Simulation summary

- Li3TiF6 (C2/c): r2SCAN+U elastic stiffness constant C46 2.4 GPa